Task: estimate the r2SCAN result for trigonal AgPd2La6 in P-31m.
Answer: ρ_calc 6.02 g/cm^3, energy relative to competing phases 178 meV per atom, crystal binding energy relative to isolated atoms 4.13 eV per atom and N(E_F) 0.88 per eV per atom

Q: What does r²SCAN+U give for monoclinic V2SrO6 in C2/c?
A: The ρ_calc is 2.98 g/cm^3 and the energy relative to competing phases is 24 meV per atom.